DFT results

PBEsol predicts that a sheet of HfZrSe2Te2 (+6% uniaxial strain along a shortest lattice vector, other dimensions held) has a CBM depth below vacuum of 5.04 eV. PBEsol+U gives a nanosheet of SnGeRhVTe6 (in-plane εxx = εyy = +1.2%) (remark: doubtful) a CBM depth below vacuum of 4.40 eV. r2SCAN predicts that a sheet of W2SSe3 (remark: doubtful) has a CBM depth below vacuum of 3.60 eV. PBE gives a sheet of GeBi2Se2Te2 (remark: doubtful) a CBM depth below vacuum of 4.59 eV. HSE06@PBE gives a nanosheet of boron antimonide (in-plane εxx = εyy = +2%) a CBM depth below vacuum of 4.05 eV. PBE predicts that a nanosheet of H3OF has a CBM depth below vacuum of 1.77 eV. PBE+SOC predicts that a nanosheet of Bi2SSeTe (remark: doubtful) has a CBM depth below vacuum of 5.65 eV. PBE0@PBE gives a nanosheet of GeSb2S4 (remark: doubtful) a CBM depth below vacuum of 4.60 eV. r2SCAN predicts that a sheet of ZrSe2 has a CBM depth below vacuum of 5.12 eV. vdW-DF-cx gives a nanosheet of germanium disulfide (uniaxially strained in-plane by +1.5%, normal to a shortest lattice vector) a CBM depth below vacuum of 4.08 eV. PBEsol gives a nanosheet of GeTaVS6 (ΔL/L0 = +6% along the in-plane direction orthogonal to a shortest lattice vector, other dimensions clamped) a CBM depth below vacuum of 5.53 eV. PW91 gives a nanosheet of Sb3In2GaSe6Te3 (remark: doubtful) a CBM depth below vacuum of 4.28 eV. PBEsol gives a nanosheet of SnPtSe4 (in-plane εxx = εyy = +1.5%) a CBM depth below vacuum of 4.74 eV. PBEsol gives a nanosheet of BiInSe3 (remark: doubtful) a CBM depth below vacuum of 4.62 eV. PBE gives a nanosheet of SnPtS4 a CBM depth below vacuum of 4.82 eV. PBEsol predicts that a nanosheet of SnSSe (remark: doubtful) has a CBM depth below vacuum of 5.09 eV. PBE gives a sheet of BiSbS3 a CBM depth below vacuum of 5.18 eV. PBEsol gives a sheet of Mo2SSe3 (remark: doubtful) a CBM depth below vacuum of 4.06 eV. PBE+D4 predicts that a nanosheet of Ga3Se2S has a CBM depth below vacuum of 3.99 eV. HSE06 predicts that a nanosheet of ZrTe2I2 has a CBM depth below vacuum of 4.10 eV. HSE06@PBE gives a nanosheet of Bi2Se2Te (in-plane εxx = εyy = -1.6%) a CBM depth below vacuum of 4.21 eV. LAK predicts that a sheet of Ba3SnO4 (+1% uniaxial strain along a shortest lattice vector) (remark: doubtful) has a CBM depth below vacuum of 3.22 eV. r2SCAN+rVV10 gives a nanosheet of H2FeO2 a CBM depth below vacuum of 1.13 eV. r2SCAN gives a sheet of VReS4 (+3% uniaxial strain along a shortest lattice vector) a CBM depth below vacuum of 4.82 eV.